TiLiCsSe₃ [Cmcm] was studied in r²SCAN+rVV10, where its volume per atom equals 26.9 Å³ per atom.
Within r²SCAN, Au₄MgCa [C2/m] is found to have a volume per atom of 19.7 Å³ per atom.
Within r²SCAN, InLaOSe₂ [P4/nmm] is found to have a volume per atom of 23.1 Å³ per atom.
C₂₂H₂₄Cl₂N₂O₄ [P-1] was studied in r²SCAN+rVV10, where its volume per atom equals 9.7 Å³ per atom.